{"compound": "alpha-aluminum oxide", "space_group": "R3̄c", "system": "N_O-Zr_Al complex, in its lowest form at each charge", "method": "DFT-HSE06", "remark": "the supercell may bias an open shell's anisotropy; not checked against measurements", "sensitivity of the defect formation energy to biaxial tensile strain in the (001) plane, charge state +1, electron chemical potential at the VBM [meV/%]": -271, "strain derivative of the defect formation energy for uniaxial stress along [100] (tensile strain positive), charge state +1, EF at the VBM, minimum over defect orientations [meV/%]": -112, "formation energy change per unit tensile strain under [100] uniaxial stress, highest value over orientations, q = +1, EF at the valence band maximum [meV/%]": -85}
{"compound": "monoclinic hafnia", "space_group": "P2₁/c", "system": "Ba_Hf-Ti_Hf complex, in its lowest form at each charge", "method": "DFT-HSE06", "remark": "the supercell may bias an open shell's anisotropy; not checked against measurements", "sensitivity of the defect formation energy to biaxial tensile strain in the (001) plane, charge state -3, electron chemical potential at the VBM [meV/%]": -401, "dE^f/dε under [100] uniaxial tension, charge state -3, EF = EV [meV/%]": -239}
{"compound": "β-Ga2O3", "space_group": "C2/m", "system": "Ca on Ga's site next to Cl on O's site, in its lowest form at each charge", "method": "HSEsol", "remark": "the supercell may bias an open shell's anisotropy; not checked against measurements", "sensitivity of the defect formation energy to biaxial tensile strain in the (001) plane, charge state +2, electron chemical potential at the VBM [meV/%]": -343, "dE^f/dε under [100] uniaxial tension, charge state +2, EF = EV [meV/%]": -71}
{"compound": "zircon-type hafnium orthosilicate", "system": "Al_Si-Hᵢ complex, in its lowest form at each charge", "method": "DD-r2SCAN", "remark": "the supercell may bias an open shell's anisotropy; not checked against measurements", "sensitivity of the defect formation energy to biaxial tensile strain in the (001) plane, charge state +1, electron chemical potential at the VBM [meV/%]": -87, "strain derivative of the defect formation energy for uniaxial stress along [100] (tensile strain positive), charge state +1, EF at the VBM, minimum over defect orientations [meV/%]": -47, "formation energy change per unit tensile strain under [100] uniaxial stress, highest value over orientations, q = +1, EF at the valence band maximum [meV/%]": -35}
{"compound": "rhombohedral LaAlO3", "space_group": "R-3c", "system": "Ca on La's site next to a vacancy of O, in its lowest form at each charge", "method": "DFT-r2SCAN", "remark": "rough, as the host's stress is far from linear; the supercell may bias an open shell's anisotropy; not checked against measurements", "strain derivative of the formation energy in charge state 0 under tensile biaxial strain in the (001) plane [meV/%]": 61, "strain derivative of the defect formation energy for uniaxial stress along [100] (tensile strain positive), charge state 0, minimum over defect orientations [meV/%]": -7, "rate of change of the formation energy with uniaxial-stress tensile strain along [100], q = 0, highest value over orientations [meV/%]": 24}
{"compound": "cassiterite (stannic oxide)", "system": "Ir_Sn, in its lowest form at each charge", "method": "DFT-r2SCAN", "remark": "the supercell may bias an open shell's anisotropy; not checked against measurements", "sensitivity of the defect formation energy to biaxial tensile strain in the (001) plane, charge state +2, electron chemical potential at the VBM [meV/%]": 123, "dE^f/dε under [100] uniaxial tension, charge state +2, EF = EV [meV/%]": 25}
{"compound": "bixbyite In2O3", "space_group": "Ia-3", "system": "Sn on In's site next to interstitial O, in its lowest form at each charge", "method": "DFT-HSE06", "remark": "the pair may not be bound; the supercell may bias an open shell's anisotropy; not checked against measurements", "minimum dE_f/dε over defect orientations for biaxial tensile strain in the (001) plane, q = +2, EF at the VBM [meV/%]": -132, "maximum dE_f/dε over defect orientations for biaxial tensile strain in the (001) plane, q = +2, EF at the VBM [meV/%]": -67, "strain derivative of the defect formation energy for uniaxial stress along [110] (tensile strain positive), charge state +2, EF at the VBM, minimum over defect orientations [meV/%]": -102, "formation energy change per unit tensile strain under [110] uniaxial stress, highest value over orientations, q = +2, EF at the valence band maximum [meV/%]": 13}
{"compound": "sinoite (disilicon dinitride oxide)", "system": "Al_Si-P_Si complex, in its lowest form at each charge", "method": "HSEsol", "remark": "the supercell may bias an open shell's anisotropy; not checked against measurements", "sensitivity of the defect formation energy to biaxial tensile strain in the (001) plane, charge state +1, electron chemical potential at the VBM [meV/%]": 21, "dE^f/dε under [100] uniaxial tension, charge state +1, EF = EV [meV/%]": -2}
{"compound": "monoclinic zirconium dioxide", "space_group": "P2₁/c", "system": "Mg_Zr-Nb_Zr complex, in its lowest form at each charge", "method": "DFT-HSE06", "remark": "the supercell may bias an open shell's anisotropy; not checked against measurements", "sensitivity of the defect formation energy to biaxial tensile strain in the (001) plane, charge state -2, electron chemical potential at the VBM [meV/%]": -27, "dE^f/dε under [100] uniaxial tension, charge state -2, EF = EV [meV/%]": -62}
{"compound": "HfZrO₄ (HZO)", "space_group": "Pc", "system": "Si_Hf-W_Hf complex, an ordered alloy, in its lowest form at each charge", "method": "DFT-HSE06", "remark": "not checked against measurements", "sensitivity of the defect formation energy to biaxial tensile strain in the (001) plane, charge state +2, electron chemical potential at the VBM [meV/%]": -37, "dE^f/dε under [100] uniaxial tension, charge state +2, EF = EV [meV/%]": -118}